According to r2SCAN, LaBi$_2$FeO$_6$ (No. 146) has a largest single-site spin moment (m$_{max}$) of 4.074 μ_B. According to LDA, an atomically thin sheet of YI$_3$ has an ionization energy of 6.51 eV. According to GLLB-SC, Al2PSb (R3m) (-1% uniaxial strain along [0001]) has a harmonic mean of the directional hole effective masses of 0.258 m_0. According to PBEsol, FeCr$_2$O$_4$ (No. 227) (uniaxial ε_[110] = +2%, ε$_⊥$ = 0) has a magnetic moment of 0.29 Bohr magnetons per atom. Experiment gives unstrained FeCr2O4 (spinel, Fd-3m) a saturation moment per atom of 0.12 μB (4.2 K, at 10 kOe). At the PBEsol level, an atomically thin sheet of VWSe$_4$ (biaxial in-plane strain ε = +1%) (remark: doubtful: the run may have ended in a false, metastable or unconverged electronic or spin state) shows a magnetic moment of 0.06 Bohr magnetons per atom. At the PBE+D3 level, alpha-NaAlO$_2$ (uniaxial ε_[1$\bar{1}$00] = +1%, ε$_⊥$ = 0) shows a calculated band gap of 4.95 eV. At the PBEsol level, Na$_2$TaNbO$_6$ (No. 148) shows a unit-cell edge length a of 5.496 angstrom, a cell parameter along the c axis of 13.59 angstrom, a ρ$_{calc}$ of 5.825 g/cc and an average nearest-neighbor distance of 2.063 angstrom. According to PBEsol, TaNbO5 (P2/m) (+2.4% biaxial strain in the (001) plane) has a V/N of 18.1 Å³ per atom. According to PBEsol, V3Se4 (C2/m) (+2% biaxial strain in the (001) plane, other dimensions held) has a calculated band gap of 0.00 eV. At the SevenNet-0+D3(BJ) (machine-learned potential) level, HgCl (No. 139) (-2% biaxial strain parallel to (100)) shows a strain energy of 1.834 meV per atom and an average in-plane normal stress (+ tensile, − compressive) of -0.489 GPa. According to PBE+D3(BJ), Hf$_3$S$_3$Te$_2$Se (No. 157) (+1% strain applied along the [11$\bar{2}$0] axis) has a unit-cell edge length a of 6.440 angstrom, a cell parameter along the c axis of 6.169 angstrom, a ρ$_{calc}$ of 7.198 g/cc, an average nearest-neighbor distance of 2.623 angstrom, a shortest bond length from S to its first coordination sphere of 2.530 angstrom and a longest S–neighbour distance in the first coordination sphere of 2.547 angstrom. According to PBEsol, Pb5Ge2Si5 (Pmm2) has a density of states N(E) averaged over approximately E$_F$ ± 0.4 eV of 0.189 states/eV per atom.